First-principles data

compound & symmetry & system & functional & E$_{vac}$ − E$_{F}$ [eV] & experiment \\
\hline
NbC (11$\bar{2}$0) surface & P6$_{3}$/mmc, No. 194 & 6.2 Å film & GGA-PBEsol & 4.0 & NbC (Fm-3m): work function 3.8 eV \\
Mg$_{2}$AgZn (1 1 0) surface & Fm$\bar{3}$m, No. 225 & 14.1 Å film & GGA-PBE & 4.0 & - \\
NiCu & - & slab cut parallel to the (101) plane, about 8 Å thick ({111} on the underlying cubic axes) & DFT-LDA & 5.4 & - \\
PdNiGe$_{2}$ (1 0 0) surface & Pmn2$_{1}$, No. 31 & 3.6 Å film & GGA-PBEsol & 4.9 & - \\
TaWGe$_{2}$Si$_{2}$ (1 0 0) surface & C2/m, No. 12 & 16.4 Å film & GGA-PBEsol & 4.3 & - \\
Rh & - & slab cut parallel to the (111) plane, about 11 Å thick, with Pd for the outermost Rh & WC & 5.2 & - \\
AgIn$_{2}$ & - & slab cut parallel to the (101) plane, about 9 Å thick, with Mg for the outermost In & PBE+D3(BJ) & 3.7 & - \\
HfZrCN (11$\bar{2}$0) surface & R3m, No. 160 & 6.5 Å film & GGA-PBEsol & 3.0 & - \\